Computed values

* CsZn4BiAs2 (space group #123), +2% [001] uniaxial strain: LDA lowest zone-centre optic mode frequency (negative when imaginary) -41.46 cm-1
* α-CaF$_{2}$, +3% biaxial strain in the (110) plane: revPBE0 calculated band gap E$_{g}$ 10.2 eV [experimental value: unstrained CaF2 (Fm-3m): band gap = 12.5 eV]